Calculated properties

When Mn3NiSi4 (R3) is calculated with PBEsol+SOC, the density of states N(E) averaged over approximately E_F ± 0.2 eV is 0.734 states/eV per atom, the largest single-site spin moment (m_max) is 0.387 μ_B and the maximum absolute local orbital moment is 0.001 μ_B.
We ran DFT (PBEsol) on Mn2B2Ga (Cmmm) and found that its density of states N(E) averaged over approximately E_F ± 0.2 eV is 0.602 states/eV per atom, its spin polarisation near the Fermi level is 28.70 % and its largest single-site spin moment (m_max) is 0.370 μ_B.